Simulation summary

According to PET-OMat-S (machine-learned potential), triclinic Sr2Sb3AsP2 [No. 1] has a bulk modulus of 35 GPa.
At the SevenNet-0 (machine-learned potential) level, MgGd3O [R-3m] shows a bulk modulus of 57 GPa.
At the PET-OMat-S (machine-learned potential) level, tetragonal Zn2Fe2LaC [No. 123] (remark: doubtful: the cell is unstable against strain in DFT) shows a bulk modulus of 111 GPa.
At the GGA-PBEsol level, tetragonal PbPt5P [No. 123] shows a bulk modulus of 201 GPa.